Calculated properties

[DFT-PBEsol] Au₂CdI₄ (P4̄2m): hole effective mass (harmonic mean over directions) = 0.377 mₑ, GH = 6.23 GPa, Young's modulus (Voigt–Reuss–Hill average) = 16.74 GPa, elastic constant C11 = 23.91 GPa, elastic constant C12 = 15.17 GPa
[BEEF-vdW] CaAl2Te4 (I422): hole effective mass (harmonic mean over directions) = 0.535 mₑ, GH = 10.33 GPa, Young's modulus (Voigt–Reuss–Hill average) = 27.30 GPa, elastic constant C11 = 28.66 GPa, elastic constant C12 = 25.82 GPa
[DFT-HSE06] Al₄As₆In₃Sb (Cm): hole effective mass (harmonic mean over directions) = 0.314 mₑ
[DFT-r2SCAN] Ca₆S₆Se₂Zr (Fm3̄m): hole effective mass (harmonic mean over directions) = 0.644 mₑ
[r²SCAN+D4] F₄Fr₂H₂KSb (I4/mmm): hole effective mass (harmonic mean over directions) = 1.029 mₑ
[vdW-DF2] CdPb₃S₂Se₂ (Pmm2) (remark: doubtful: the gap is so narrow that the bands may be inverted): hole effective mass (harmonic mean over directions) = 0.172 mₑ
[DFT (LDA)] TiSiO4 (Cmmm): hole effective mass (harmonic mean over directions) = 1.766 mₑ
[DFT-r2SCAN] AuGaSiSe4 (I-4): hole effective mass (harmonic mean over directions) = 1.316 mₑ
[DFT (LDA)] Al₂S₂Se (I4₁md): hole effective mass (harmonic mean over directions) = 1.760 mₑ, GH = 20.45 GPa, Young's modulus (Voigt–Reuss–Hill average) = 50.31 GPa, elastic constant C11 = 74.74 GPa, elastic constant C12 = 11.61 GPa, elastic constant C13 = 14.58 GPa
[DFT (LDA)] CsRbTe (F4̄3m): hole effective mass (harmonic mean over directions) = 1.997 mₑ, GH = 5.07 GPa, Young's modulus (Voigt–Reuss–Hill average) = 13.81 GPa, elastic constant C11 = 25.19 GPa, elastic constant C12 = 12.46 GPa
[DFT (LDA)] ordered Ba₀.₅Sr₀.₅Te (R3m): hole effective mass (harmonic mean over directions) = 0.348 mₑ
[DFT-PBEsol] ordered K₀.₈Li₀.₂I (R3̄m): hole effective mass (harmonic mean over directions) = 4.719 mₑ, GH = 5.68 GPa, Young's modulus (Voigt–Reuss–Hill average) = 14.98 GPa, elastic constant C11 = 18.24 GPa, elastic constant C12 = 10.52 GPa
[DFT-PBEsol] AsB₇N₂P₄ (R3m): hole effective mass (harmonic mean over directions) = 0.335 mₑ, GH = 129.8 GPa, Young's modulus (Voigt–Reuss–Hill average) = 316.0 GPa, elastic constant C11 = 330.9 GPa, elastic constant C12 = 139.3 GPa
[TASK] Cd₂Mg₃Te₆Zn (P1): hole effective mass (harmonic mean over directions) = 0.400 mₑ
[DFT-r2SCAN] AlIn₂N₆Sc₃ (P3̄m1): hole effective mass (harmonic mean over directions) = 0.653 mₑ
[r²SCAN+D3(BJ)-ATM+SOC] Be5CdTe6 (P31m): hole effective mass (harmonic mean over directions) = 0.309 mₑ
[r²SCAN+D3(BJ)-ATM+SOC] BaCuBSe3 (C2/m): hole effective mass (harmonic mean over directions) = 0.717 mₑ
[DFT-PBEsol] Ba3SrSi2S8 (C2) (remark: doubtful): hole effective mass (harmonic mean over directions) = 1.428 mₑ
[DFT-r2SCAN] La2O2Te (P-3m1): hole effective mass (harmonic mean over directions) = 0.576 mₑ, GH = 45.88 GPa, Young's modulus (Voigt–Reuss–Hill average) = 116.7 GPa, elastic constant C11 = 132.4 GPa, elastic constant C12 = 55.40 GPa
[DFT-r2SCAN] Ag3InGa2O6 (C2/m) (remark: doubtful): hole effective mass (harmonic mean over directions) = 0.738 mₑ
[MGGAC] AuH₅Na₂ (I4mm): hole effective mass (harmonic mean over directions) = 0.724 mₑ
[DFT-PBEsol] CsNa2As (Fm-3m): hole effective mass (harmonic mean over directions) = 0.188 mₑ, GH = 4.02 GPa, Young's modulus (Voigt–Reuss–Hill average) = 11.33 GPa, elastic constant C11 = 42.71 GPa, elastic constant C12 = 10.48 GPa
[mBEEF] MgSe₃TeZn₃ (R3m): hole effective mass (harmonic mean over directions) = 0.322 mₑ
[DFT-PBEsol] Cu₃InO₆Y₂ (C2/m) (remark: doubtful): hole effective mass (harmonic mean over directions) = 2.663 mₑ
[mTASK] Rb2TiBr4I2 (C2/m) (remark: doubtful): hole effective mass (harmonic mean over directions) = 1.389 mₑ
[DFT-r2SCAN] C₂CsS₆Sc (R3̄) (remark: doubtful): hole effective mass (harmonic mean over directions) = 1.260 mₑ
[MS0] MgTa2O6 (C2/m) (remark: doubtful): hole effective mass (harmonic mean over directions) = 2.890 mₑ
[DFT-r2SCAN] CaGeHIn (P3m1): hole effective mass (harmonic mean over directions) = 0.642 mₑ
[DFT-PBEsol] AsNaS₂ (R3̄m) (remark: doubtful): hole effective mass (harmonic mean over directions) = 0.846 mₑ
[BEEF-vdW] Se₂SnSr (R3̄m): hole effective mass (harmonic mean over directions) = 0.352 mₑ, GH = 24.71 GPa, Young's modulus (Voigt–Reuss–Hill average) = 61.88 GPa, elastic constant C11 = 71.31 GPa, elastic constant C12 = 21.31 GPa
[DFT-PBEsol] MgPb₃Se₂Te₂ (R3m): hole effective mass (harmonic mean over directions) = 0.145 mₑ, GH = 25.38 GPa, Young's modulus (Voigt–Reuss–Hill average) = 65.19 GPa, elastic constant C11 = 80.33 GPa, elastic constant C12 = 31.73 GPa
[DFT-r2SCAN] IKO₆Sr₂ (R3̄): hole effective mass (harmonic mean over directions) = 2.696 mₑ